Calculated properties

Formula	Symmetry	Theory	Cell volume per atom [A^3/atom]
Al$_{2}$CoLi	P4/mmm	r²SCAN	13.0
Ga$_{3}$Be$_{2}$Hg$_{2}$Cu$_{3}$Te$_{10}$	C2	r2SCAN+rVV10	27.3
Ga$_{2}$Ni$_{3}$Ge	P6$_{3}$/mmc	r²SCAN	13.8
BiPb$_{2}$TlCs$_{4}$F$_{12}$	P2$_{1}$/m	HSE06	23.8